Simulation summary

We ran PBE on Ag6 Br2 S1 Te1 (C2) and found that its E_form is -0.18 eV atom⁻¹.
We ran PBE on La8 N4 S3 Se3 (Pm) and found that its harmonic average of the effective mass of holes over crystal directions is 1.076 mₑ.
When BaSr2Ge3O9 (P4/mmm) is calculated with rigid-ion Morse (force field), the isotropic shear modulus μ (Hill approximation) is 103.9 GPa, the Young's modulus (Voigt–Reuss–Hill average) is 264.9 GPa, the c11 is 272.1 GPa, the c12 is 161.3 GPa, the c13 is 157.7 GPa and the c33 is 266.4 GPa.
We ran PBEsol on MgZn2O3 (Cmc21) (Cmc21 order with 44% unlike pairs) and found that its total energy minus that of the Cmc21 configuration in which 56% of pairs are unlike is 1.363 meV/atom.
When MoReS4 (Pm) is calculated with r²SCAN+D3(BJ), the calculated electronic band gap is 0.00 eV.
We ran rev-vdW-DF2 on Ag5 Cu2 In5 (P3m1) and found that its lattice constant a is 3.073 Å, its lattice parameter c is 28.60 Å, its crystal density is 8.807 g cm⁻³ and its mean distance to the closest neighbouring atom is 2.859 Å.
When Co4 Cu3 Fe1 Mn4 Ni4 (I4mm) (at 10 GPa) is calculated with PBE, the lattice constant a is 5.677 Å, the lattice parameter c is 10.91 Å, the crystal density is 8.850 g cm⁻³, the mean distance to the closest neighbouring atom is 2.409 Å, the smallest first-neighbour distance of cobalt is 2.387 Å and the distance from cobalt to the furthest atom in its first coordination sphere is 2.882 Å.
When Hf2 S5 Se1 Zr1 (P3m1) (-1.5% equibiaxial strain in (0001)) is calculated with PBE+D3(BJ), the strain-induced change in total energy is 5.487 meV/atom and the mean in-plane stress (negative in compression) is -2.575 GPa.